First-principles data

At the GGA-PBEsol level, a neutral F vacancy in CaF2 (I4/mmm) (under +1.5% of biaxial strain in the (001) plane, 24-atom cell) shows a net magnetic moment of the simulation cell (spin only) of 1 μB and a largest atomic spin magnetic moment of 0.043 μB. At the LDA level, a sulfur-for-chlorine substitution (S<sub>Cl</sub>) in CsCl-type potassium chloride (1-in-16 replacement) shows a net magnetic moment of the simulation cell (spin only) of 1 μB. According to LDA, a nitrogen-for-oxygen substitution (N<sub>O</sub>) in zinc oxide (F-43m) (6.25% N substitution) (remark: doubtful) has a net magnetic moment of the simulation cell (spin only) of 0.005 μB and a largest atomic spin magnetic moment of 0.001 μB. At the GGA-PBEsol level, a neutral missing aluminum atom (V<sub>Al</sub>) in Al<sub>4</sub>ZnMgO<sub>8</sub> (F-43m) (28-atom supercell) shows a net magnetic moment of the simulation cell (spin only) of 3 μB and a largest atomic spin magnetic moment of 0.391 μB. At the GGA-PBE level, a tantalum-for-tin substitution (Ta<sub>Sn</sub>) (site 2 of 3) in SnSiC<sub>2</sub> (P3m1) (1-in-9 replacement) (remark: doubtful) shows a net magnetic moment of the simulation cell (spin only) of 0.250 μB and a largest atomic spin magnetic moment of 0.118 μB. At the PBE+D3(BJ) level, a neutral missing germanium atom (V<sub>Ge</sub>) (site 1 of 2) in Ge<sub>3</sub>Si<sub>3</sub>N<sub>8</sub> (C2) (28-atom supercell) shows a net magnetic moment of the simulation cell (spin only) of 4 μB and a largest atomic spin magnetic moment of 0.468 μB. According to GGA-PBE, a phosphorus-for-oxygen substitution (P<sub>O</sub>) in t-zirconia (1-in-16 replacement) has a net magnetic moment of the simulation cell (spin only) of 1 μB and a largest atomic spin magnetic moment of 0.391 μB. According to PBE+D3, a silicon-for-phosphorus substitution (Si<sub>P</sub>) (site 1 of 3) in Al<sub>3</sub>Ga<sub>3</sub>P<sub>5</sub>As (Pmm2) (1-in-10 replacement) (remark: doubtful) has a net magnetic moment of the simulation cell (spin only) of 0.435 μB and a largest atomic spin magnetic moment of 0.054 μB. According to LDA, an antimony-for-bismuth substitution (Sb<sub>Bi</sub>) in manganese bismuth (P6<sub>3</sub>/mmc) (12.5% Sb substitution) has a net magnetic moment of the simulation cell (spin only) of 23.3 μB and a largest atomic spin magnetic moment of 2.927 μB. According to LDA, a neutral missing nitrogen atom (V<sub>N</sub>) (next to 3 Sc and 3 Y) in AlScYN<sub>3</sub> (P3m1) (24-atom supercell) (remark: doubtful) has a net magnetic moment of the simulation cell (spin only) of 0.000 μB and a largest atomic spin magnetic moment of 0.000 μB. At the GGA-PBE level, a silicon-for-nitrogen substitution (Si<sub>N</sub>) in GaScN<sub>2</sub> (R-3m) (12.5% Si substitution) (remark: doubtful) shows a net magnetic moment of the simulation cell (spin only) of 0.093 μB and a largest atomic spin magnetic moment of 0.014 μB. At the LDA level, a titanium-for-niobium substitution (Ti<sub>Nb</sub>) (site 2 of 2) in Nb<sub>2</sub>YLaO<sub>8</sub> (C2) (1-in-4 replacement) (remark: doubtful: the moment doesn't fit the electron count, so bands are partly filled on this k-mesh) shows a net magnetic moment of the simulation cell (spin only) of 0.841 μB and a largest atomic spin magnetic moment of 0.107 μB.